DFT results

| Crystal | Symmetry | System | Method | Remark | Result |
|---|---|---|---|---|---|
| hexagonal Ba3Sr | P-6m2, #187 | substitutional lutetium impurity at the barium site (next to 12 Ba), 1 of 27 replaced | HSE06 | - | DOS near E_F (about ±0.4 eV) 1.477 states/eV per atom |
| tetragonal Sb2Sc2YZr | I4mm, #107 | substitutional tungsten impurity at the zirconium site, 1 of 5 replaced | PBEsol | - | DOS near E_F (about ±0.4 eV) 1.003 states/eV per atom |
| orthorhombic PtTa8 (001) surface | Fmmm, #69 | slab thickness = 6.8 Å | v2-sregTM | - | calculated E_g 0.0 eV |
| tetragonal Cu4Ni2Sc | I4/mmm, #139 | substitutional tantalum impurity at the scandium site, 1 of 4 replaced | HSE06 | doubtful: it includes the strain energy of another functional's geometry | ΔE_sub 2.2 eV |
| rhombohedral CSc5 | R-3m, #166 | - | r2SCAN | - | calculated E_g 0.0 eV |
| monoclinic Cd2Mg3Se3Te3Zn | Cm, #8 | - | HSE06 | - | orientationally averaged effective hole mass (harmonic average) 0.305 mₑ; excess enthalpy over a mechanical mixture of R3m MgCdSeTe and R3m MgZnSeTe -0.963 meV per atom |
| trigonal B3GaN3P | P3m1, #156 | - | PBEsol | - | m_e* 0.48 mₑ |
| monoclinic Cr5S8 | C2/m, #12 | - | PBEsol+DMFT | not the ground state | largest long-lived d-shell local moment in the paramagnetic state 3.112 Bohr magnetons; largest instantaneous d-shell magnetic moment 3.359 Bohr magnetons |
| tetragonal Al6CuTi | P4/mmm, #123 | neutral interstitial boron, 32 atoms/cell | HSE06 | - | DOS near E_F (about ±0.4 eV) 0.376 states/eV per atom |
| NaCl-type PSc | - | substitutional sulfur impurity at the phosphorus site, 1 of 27 replaced | HISS | - | DOS near E_F (about ±0.4 eV) 0.075 states/eV per atom |
| Ru5Ni3 | P-6m2 | (11-20) surface, 6.6 Å film | r²SCAN+rVV10 | - | WF 4.6 eV |
| Fe4CoPd2Ni | P4/mmm | - | HSE06 | - | highest spin moment of any atom 3.317 Bohr magnetons |
| NaLiCaBr4 | Cm | - | PBEsol+D3(BJ) | - | bulk modulus K 25 GPa |
| tetragonal Ag4CoSc5 (101) surface | P4/mmm, #123 | slab thickness = 9.6 Å | BEEF-vdW | doubtful: it includes the strain energy of another functional's geometry | surface energy per unit area 1.3 J/m² |
| monoclinic Al3Cu2La3 | P21/m, #11 | substitutional nickel impurity at the copper site, 1 of 8 replaced | PBEsol | - | DOS near E_F (about ±0.4 eV) 0.775 states/eV per atom |
| monoclinic AlAsGa2Sb2 | Pm, #6 | substitutional tin impurity at the gallium site (site 3 of 4), 1 of 8 replaced | PBEsol | doubtful | ΔE_sub 0.8 eV |
| rhombohedral N8Sc5Ti3 | R-3m, #166 | substitutional tantalum impurity at the scandium site (site 3 of 3), 1 of 10 replaced | PET-MAD-S 1.6 (machine-learned potential) | - | ΔE_sub 1.9 eV |
| tetragonal Ga5Mg2 | I4/mmm, #139 | substitutional indium impurity at the magnesium site, 1 of 12 replaced | r²SCAN+SOC | - | DOS near E_F (about ±0.4 eV) 0.235 states/eV per atom |
| Y4N2STe2 | C2/m | neutral H interstitial, 27-atom cell | HSE06 | - | calculated maximum gap around the Fermi energy 1.289 eV; calculated HOMO-LUMO energy gap ΔE_HL 0.000 eV |
| monoclinic CaPdPt8Sr2 | C2/m, #12 | neutral strontium self-interstitial, 36-site supercell, all Δμ = 0 relative to the elemental phases | vdW-DF2 | doubtful: it includes the strain energy of another functional's geometry | formation energy E_f 3.2 eV |
| cubic C2N4Si | Pn-3m, #224 | substitutional lithium impurity at the carbon site, 1 of 16 replaced | DD-RSH-CAM | - | calculated HOMO-LUMO energy gap ΔE_HL 2.404 eV; cell spin magnetic moment 3 Bohr magnetons; highest spin moment of any atom 0.926 Bohr magnetons |
| hexagonal AsHfOs | P-62m, #189 | - | r2SCAN | - | DOS near E_F (about ±0.2 eV) 0.534 states/eV per atom |
| BaPtSiSr | - | slab cut parallel to the (11-20) plane, roughly 11 angstroms thick, using the ordered phase's crystallographic axes, outermost barium atoms replaced by calcium | HSE06 | - | calculated E_g 0.0 eV |
| monoclinic Mo2SeTe3 | Pm, #6 | nanosheet, 2-layer stack | rVV10 | - | energy of cleavage 0.4 J/m² |
| half-Heusler BiCePt (110) surface | - | slab thickness = 9.6 Å | PBEsol | - | net magnetization 0.3 Bohr magnetons per atom |
| δ′-NTi2 (101) surface | - | slab thickness = 7.4 Å | PBEsol | - | WF 2.8 eV |
| monoclinic Ge5SiV3 | C2, #5 | - | PET-MAD-S 1.6 (machine-learned potential) | - | bulk modulus K 145 GPa |
| tetragonal AlCoCuTa (110) surface | P4mm, #99 | slab thickness = 9.9 Å | PBEsol | - | DOS near E_F (about ±0.2 eV) 0.653 states/eV per atom |
| rhombohedral Pt2S3 | R-3m, #166 | neutral sulfur vacancy defect (site 2 of 3), S-rich case, periodic cell with 30 atoms | r²SCAN+D3(BJ) | - | formation energy E_f 2.2 eV |
| BaPd2Ag4 | I4/mmm | (100) surface, 3.5 Å film | r2SCAN | - | DOS near E_F (about ±0.2 eV) 0.678 states/eV per atom |
| orthorhombic AgCu5Ti4 | Cmmm, #65 | - | PET-OMat-S (machine-learned potential) | doubtful: the cell and its end members may not have kept one structure | excess enthalpy over a mechanical mixture of I4/mmm Ti2Cu3 and I4/mmm Ti2Ag3 37.61 meV per atom |
| tetragonal Au4Ca5In (101) surface | P4/mmm, #123 | slab thickness = 10.5 Å | HSE12s | - | calculated E_g 0.0 eV |